DFT-r2SCAN predicts that CuBe2AlTe4 (I-4) has a calculated band-gap energy of 1.9 eV. Boltzmann equation in PET-OMat, on a structure that the potential relaxed and DFT didn't predicts that YVB2O6 (R-3) (temperature: 300, grain: 50) has an average lattice thermal conductivity at 300 K for a grain size of 50 nm (BTE, machine-learning potential) of 4.94 W m-1 K-1. r²SCAN+rVV10 gives Re2Os (P6_3/mmc) a formation energy of 0.0 eV atom⁻¹. DFT-r2SCAN predicts that Rh2PdIn3Ge4(111) surface (I4/mmm) has a work function of 4.2 eV. DFT-r2SCAN predicts that CaMgAl4C4 (P-3m1) has an incompressibility of 138 GPa. r²SCAN, for the best-conducting or the mean polarisation gives (NH4)4NbW4O15 (P-4) a lowest plasmon energy for the electric field along the most conductive direction or averaged over directions of 1.99 eV. r²SCAN+rVV10 predicts that SnSb2Te (R3m) has a shear modulus μ of 24 GPa and an elastic modulus (E) of 57 GPa. the Boltzmann equation for a metal (on r²SCAN's electron-phonon coupling, with PBEsol's spin-orbit correction) predicts that HfSiTe (hafnium silicon telluride) (P4/nmm) (spin-orbit: if heavy) has a ρph(300 K) from r2SCAN with any SOC correction of 18.69 μΩ cm, a phonon contribution to the resistivity at T = 300 K along the best-conducting axis of 12.81 μΩ cm, a ρ_max/ρ_min over crystal directions of 17.85, a conduction-electron mean free path at 300 K calculated with r2SCAN plus any correction for spin-orbit interaction of 15.9 nm, a Drude momentum relaxation time of electrons at 300 K in r2SCAN, with any spin-orbit coupling correction included of 21.8 fs and a r2SCAN resistivity of a square wire of width 8 nm at 300 K, including any spin-orbit correction of 32.3 μΩ cm.